amorphous InGaZnO4 (cooled at 270 K/ps), In atom (bonded to 5 O; 2.67 Å from the defect) at an O vacancy holding one H (charge +1; as H on metal; the missing O was bonded to 2 In and 1 Ga; nearest metals Ga at 1.5 Å, In at 2.2 Å, In at 2.7 Å, Ga at 3.5 Å and Ga at 3.6 Å)
functional: DFT (r2SCAN)
remark: not checked against measurements; a learned potential made the glass; without the cell's charged background, about 0.2 eV higher per unit of positive charge; with the core hole its sign may differ
In 1s binding energy shift in the initial-state approximation, relative to the In mean in the pristine film: 0.54 eV
initial-state In 1s core-level binding energy shift relative to the same atom in the defect-free structure: 0.21 eV